Calculated properties

| Crystal | Symmetry | Functional | Remark | Electron effective mass m* [mₑ] |
|---|---|---|---|---|
| Ge2STeSe2 | Cm, no. 8 | r2SCAN+D3(BJ) | - | 0.49 |
| BiNbO4 | Cmc21, no. 36 | optB86b-vdW | - | 0.91 |
| MgCd3Hg2Te6 | P3m1, no. 156 | r2SCAN | - | 0.06 |
| BiSAt | P21/m, no. 11 | BEEF-vdW | - | 0.29 |
| SrMgS2O8 | P-3m1, no. 164 | MS-B86bl | - | 0.52 |
| Al4NAs2Sb | I-4 | HSE06 | - | 0.17 |
| MgCd2Zn2O5 | R3m, no. 160 | r2SCAN+rVV10 | - | 0.16 |
| RbLi2F3 | I4/mmm, no. 139 | PBEsol | - | 0.56 |
| RbK2Cu3AsP | R3m | r2SCAN+D4 | doubtful | 0.37 |
| Ba4N2HBr | R-3m, no. 166 | LDA | - | 0.75 |
| Al2AsSb | Pmm2, no. 25 | TASK | - | 0.30 |
| BaSrCa2O8 | C2/m, no. 12 | r2SCAN | doubtful | 0.82 |
| CaZn4O5 | I4/mmm | r2SCAN | - | 0.22 |
| In2S2Se | Imm2, no. 44 | HSE06 | - | 0.20 |
| Ca2LaTaO6 | R-3, no. 148 | PBEsol | - | 0.76 |
| AsSe4SF | P1 | HSE06+D3(BJ) | - | 0.73 |
| MgMoO4 | C2/c, no. 15 | HISS | doubtful | 4.61 |
| Sc2Al3N5 | Imm2, no. 44 | PBEsol | doubtful | 0.81 |
| Cs2LiAlH6 | P-3m1 | r2SCAN | - | 0.44 |
| YTlSSe | P-6m2, no. 187 | r2SCAN | - | 0.51 |
| Fr2NaGaCl6 | Fm-3m, no. 225 | r2SCAN | - | 0.48 |
| Li2Nb2Se3Te | P3m1, no. 156 | PBEsol | - | 0.49 |
| Pb3CdS4 | R-3m | BEEF-vdW | - | 0.20 |
| Sn2PtS3Se3 | P3m1 | r2SCAN+D3(BJ) | - | 0.43 |